Compound	Case	Method	Remark	Result
the reaction Si2Cl6* → 2 SiCl3* on Si-terminated CoSi2(111)	-	rev-vdW-DF2	not checked against measurements	ΔrE for separately adsorbed species -1.73 eV
cubic CeO2	arsenic substitutional on cerium (As_Ce)	HSE06	this method missed its lab check on levels	zero-phonon line energy E_ZPL for capture of a hole by the defect with charge 0 2.96 eV; lattice relaxation energy for hole capture by the 0 charge state 0.85 eV; average phonon energy for hole capture in charge state 0 64 meV; lower limit of the Huang-Rhys parameter for hole capture at q = 0 13.4; classical activation energy for non-radiative capture of a hole by the defect with charge 0 1.30 eV; PL band maximum ħω_max for radiative capture of a VBM hole in charge state 0 2.11 eV
rutile GeO2	silicon–vacancy complex (Si_Ge–v_Ge), in its lowest form at each charge	DD-r²SCAN	the supercell may bias an open shell's anisotropy; not checked against measurements	lowest principal elastic dipole moment at charge -2 and EF = Ev (positive sign: defect expands the lattice) -8.3 eV; elastic dipole P_mid (intermediate eigenvalue, positive for outward expansion of the crystal), charge -2, EF = VBM 4.1 eV; largest principal elastic dipole component, q = -2, Fermi level referenced to and set at the VBM (positive sign for lattice dilation) 9.6 eV
SiCO glass without hydrogen (carbon content 9 at.%, represented by Si42C10O64)	one CO molecule, at one cell's bottleneck, in a ring of 6 Si, 1 C and 5 O atoms, centred 1.78 Å from the nearest atom of the undisturbed glass, closest contact C to O 2.30 Å, at the transition state	r²SCAN+rVV10	the glass is a bond-switching model; for the intact gas, which may also react with the glass	rigid-host harmonic ω_max of the guest 2070 cm^-1; ω_harm of the guest (2nd highest mode, fixed host) 400 cm^-1; 3rd highest harmonic normal-mode frequency of the gas species with the glass network fixed 330 cm^-1; 4th highest harmonic frequency of the guest (host atoms fixed) 290 cm^-1; 5th highest harmonic frequency of the guest (host atoms fixed) 260 cm^-1
a shorted capacitor of polar (Pca21) Hf0.5Zr0.5O2 (111) between Pt(111) electrodes	6 cation planes thick, ordered alloy, fcc Pt strained to fit the film, abrupt single-domain model, polarization counted from cubic fluorite, polarized from bottom to top, with one O vacancy in the outermost layer at the bottom interface, one per 45 Å², neutral cell	r²SCAN+rVV10	not checked against measurements; an electrode reconstructed	defect formation energy of the vacancy (chemical potential from O2 at 0 K, no correction applied) 2.53 eV; excess Bader electron count due to the defect, summed over the bottom electrode's own atoms 0.96; defect-to-top-electrode electron transfer (Bader, electrode atoms only) 0.01
AlN(0001) surface (3/4 ML NH2 + 1/4 ML NH3 atop Al) bearing N-MoCl4* formed from N-H* and MoCl5 with release of HCl	reaction MoCl4* + H2 → MoHCl3* + HCl, 1.00 nm² cell	r²SCAN+rVV10	the polar slab has an unscreened field; the precursor's own reaction is doubtful	product-state length of the newly formed Mo–H bond 1.71 angstrom
Ga2O3 in the amorphous state	O atom (bonded to 3 Ga; 2.39 Å from the defect) at an O vacancy holding one H (charge +1; as H on metal; the missing O was bonded to 4 Ga; nearest metals Ga at 1.8 Å, Ga at 2.1 Å, Ga at 2.2 Å, Ga at 2.3 Å and Ga at 3.4 Å)	LAK on r²SCAN geometries	such values missed their lab check; a learned potential made the glass	C_Q(¹⁷O) 4.95 MHz
Cl atom elimination from ZrFCl upon gas-phase electron capture to leave the ZrF⁻ anion	-	PBE0-D3(BJ)//ωB97X-D3(BJ)	not checked against measurements	minimum energy thermochemically required for the reaction at 0 K 4.39 eV